{"formula": "trigonal PdCr2Te6", "sg": "P-31m", "case": "+1% uniaxial strain along [11-20]", "xc": "rev-vdW-DF2", "calculated energy band gap [eV]": 0.00}
{"formula": "Mn16SnGe", "sg": "C2/m", "case": "+2.4% uniaxial strain along [010]", "xc": "DFT (PBEsol)", "calculated energy band gap [eV]": 0.00}